Calculated properties

- thermal Ru ALD (precursor: Ru(DMPD)2, reactant gas: HCOOH, substrate: Ru(10-15)), doses: 10 Pa for 2 s then 100 Pa for 10 s, with 5 s purges, dmpd: 2,4-dimethylpentadienyl: a mean-field microkinetic model on r2SCAN+rVV10//rev-vdW-DF2 (worse than guessing on published processes) (remark: this model missed its lab check; every site acts as a step edge in the model; the precursor already loosens a ligand as it lands; the model has no sink for the precursor's carbon, so any that stays limits growth) lowest temperature of the ALD window (scanned from 50 to 400 °C) 275 °C